Calculated properties

1. a-Y₂Si₂O₇, reaction Si-O + HF → Si-F + H-O of one molecule with one Si-O bond, attack on Si bonded to 4 O, cleaving one typical 1.67 Å bond to O that bridges 2 Si at 123°: r2SCAN+rVV10 (remark: not checked against measurements; a learned potential made the glass; the search is unsure in glasses with a metal) energy of the molecular precursor state relative to the gas-phase molecule plus the empty glass -1.04 eV
2. amorphous sp²-bonded BN, reaction B-N + HCl → B-Cl + H-N of one molecule with one B-N bond, at one 1.44 Å bond picked as typical, with the attacked B bonded to 3 N, and the leaving N to 3 B at angles of 110° and 119° to the bond: rev-vdW-DF2 on r2SCAN+rVV10 geometries (remark: not checked against measurements; the glass is a bond-switching model) energy of the molecular precursor state relative to the gas-phase molecule plus the empty glass 0.30 eV
3. porous low-k organosilicate glass (SiCOH) with two methyl groups per three Si atoms (simulated as Si₂₇C₁₈O₄₅H₅₄), reaction Si-O + CH3OH → Si-OCH3 + H-O of one molecule with one Si-O bond, attack on Si bonded to 4 O, cleaving one typical 1.61 Å bond to O that bridges 2 Si at 143°: r2SCAN+rVV10 (remark: not checked against measurements; the glass is a bond-switching model) energy of the molecular precursor state relative to the gas-phase molecule plus the empty glass -0.52 eV
4. a-GeS₂, reaction Ge-S + H2 → Ge-H + H-S of one molecule with one Ge-S bond, single reaction site picked for a low TS: breaking bond 2.25 Å, first shell of attacked Ge 4 S, first shell of leaving S 2 Ge, angle at leaving atom 104°: PBE0-D3(BJ) on r2SCAN+rVV10 geometries (remark: not checked against measurements; a learned potential made the glass; other bonds change too; the molecule is no longer intact at the start; includes a lasting rearrangement of the glass) energy of the molecular precursor state relative to the gas-phase molecule plus the empty glass -0.18 eV
5. amorphous silicon nitride with excess silicon and 13 at.% incorporated H (SiN:H, simulated as Si₅₂N₅₆H₁₆), reaction Si-H + H2 → Si-H + H2 of one molecule with one Si-H bond, at one Si–H bond of length 1.48 Å chosen for an energetically low product, with nearest neighbours 2 H and 2 N for the attacked atom and 1 Si for the leaving atom: r2SCAN on r2SCAN+rVV10 geometries (remark: not checked against measurements; the glass is a bond-switching model) energy of the molecular precursor state relative to the gas-phase molecule plus the empty glass 0.09 eV
6. borosilicate glass with an atomic ratio B:Si = 4:15 (modeled as Si₃₀B₈O₇₂), reaction B-O + H2 → B-H + H-O of one molecule with one B-O bond, for cleavage of one typical 1.37 Å bond between the B under attack (bound to 3 O) and the departing O (bound to 1 B and 1 Si, bond angle 118°): r2SCAN on r2SCAN+rVV10 geometries (remark: not checked against measurements; the glass is a bond-switching model) energy of the molecular precursor state relative to the gas-phase molecule plus the empty glass 0.64 eV
7. borophosphosilicate glass with three B and two P to 14 Si (modelled as Si28B6P4O75), reaction P=O + H2 → P(H)-OH of one molecule with one P=O bond, at one 1.46 Å bond picked for a low transition state, with the attacked P bonded to O at 1.46, O at 1.55, O at 1.57 and O at 1.57 Å, and the double bond's O to 1 P: r2SCAN on r2SCAN+rVV10 geometries (remark: not checked against measurements; the glass is a bond-switching model) energy of the molecular precursor state relative to the gas-phase molecule plus the empty glass 0.31 eV
8. amorphous SiOCN (hydrogen content 11 at.%, cell composition Si₄₀O₄₀N₁₈C₁₀H₁₄), reaction Si-O + HCl → Si-Cl + H-O of one molecule with one Si-O bond, scissile bond of 1.62 Å chosen to give a low-energy transition structure, attacked Si center bearing 3 O and 1 N, departing O 2-fold coordinated by Si with a bond angle of 111°: rev-vdW-DF2 on r2SCAN+rVV10 geometries (remark: not checked against measurements; the glass is a bond-switching model) energy of the molecular precursor state relative to the gas-phase molecule plus the empty glass -0.34 eV
9. a-HfSiO₄, reaction Si-O + NH3 → Si-NH2 + H-O of one molecule with one Si-O bond, attack at Si 4-fold coordinated by O, leaving O linked to 1 Si and 1 Hf with a 103° bond angle, one 1.59 Å bond chosen for low product energy: PBE0-D3(BJ) on r2SCAN+rVV10 geometries (remark: not checked against measurements; a learned potential made the glass; the search is unsure in glasses with a metal) energy of the molecular precursor state relative to the gas-phase molecule plus the empty glass -0.37 eV
10. non-crystalline SiO₂ with 1 mol of OH per 6 mol of Si (simulation cell Si₃₆O₇₅H₆), reaction Si-O + CH3OH → Si-OCH3 + H-O of one molecule with one Si-O bond, attack on Si bonded to 4 O, cleaving one typical 1.64 Å bond to O that bridges 2 Si at 132°: PBE0-D3(BJ) on r2SCAN+rVV10 geometries (remark: not checked against measurements; the glass is a bond-switching model; includes a lasting rearrangement of the glass) energy of the molecular precursor state relative to the gas-phase molecule plus the empty glass -0.40 eV
11. low-k organosilicate glass (SiCOH) with a 1:3 CH3:Si ratio (Si₃₀C₁₀O₅₅H₃₀ supercell), reaction Si-O + H2S → Si-SH + H-O of one molecule with one Si-O bond, attack on Si bonded to 4 O, cleaving one typical 1.62 Å bond to O that bridges 2 Si at 136°: rev-vdW-DF2 on r2SCAN+rVV10 geometries (remark: not checked against measurements; the glass is a bond-switching model) energy of the molecular precursor state relative to the gas-phase molecule plus the empty glass -0.40 eV
12. hydrogenated a-SiC containing 42 atom % H (Si₄₀C₄₄H₆₀ supercell), reaction Si-H + H2S → Si-SH + H2 of one molecule with one Si-H bond, one site selected as typical, initial bond length 1.49 Å, attacked Si linked to 2 H and 2 C, leaving-group H to 1 Si: PBE0-D3(BJ) on r2SCAN+rVV10 geometries (remark: not checked against measurements; the glass is a bond-switching model) energy of the molecular precursor state relative to the gas-phase molecule plus the empty glass 0.16 eV
13. amorphous GeSe, reaction Ge-Se + H2O → Ge-OH + H-Se of one molecule with one Ge-Se bond, at one 2.4 Å bond picked for a low product, with the attacked Ge bonded to 4 Se, and the leaving Se to 2 Ge at an angle of 94° to the bond: PBE0-D3(BJ) on r2SCAN+rVV10 geometries (remark: not checked against measurements; a learned potential made the glass) energy of the molecular precursor state relative to the gas-phase molecule plus the empty glass -0.09 eV
14. silicon (amorphous, hydrogenated, 10 at.% H, cell formula H₁₂Si₁₀₈), reaction Si-Si + HBr → Si-Br + H-Si of one molecule with one Si-Si bond, single site chosen for low TS energy: bond length 2.43 Å, attacked Si bound to 4 Si, leaving Si bound to 4 Si at 94°, 104° and 126° to the reacting bond: r2SCAN on r2SCAN+rVV10 geometries (remark: not checked against measurements; a learned potential made the glass; some cells of the glass have a lower form) energy of the molecular precursor state relative to the gas-phase molecule plus the empty glass -0.07 eV
15. fluorosilicate glass (SiOF) with 7% F (modelled as Si36F8O68), reaction Si-O + HBr → Si-Br + H-O of one molecule with one Si-O bond, at one 1.62 Å bond picked for a low transition state, with the attacked Si bonded to 1 F and 3 O, and the leaving O to 2 Si at an angle of 122° to the bond: rev-vdW-DF2 on r2SCAN+rVV10 geometries (remark: not checked against measurements; the glass is a bond-switching model) energy of the molecular precursor state relative to the gas-phase molecule plus the empty glass 0.12 eV
16. a-La₂Si₂O₇, reaction La-O + CH3OH → La-OCH3 + H-O of one molecule with one La-O bond, attack at La 6-fold coordinated by O, leaving O 3-fold coordinated by La at 127° and 138° to the reacting bond, one 2.16 Å bond chosen for low TS and product energies: r2SCAN+rVV10 (remark: not checked against measurements; a learned potential made the glass; other bonds change too; the search is unsure in glasses with a metal; the starting state may be no true minimum) energy of the molecular precursor state relative to the gas-phase molecule plus the empty glass -1.10 eV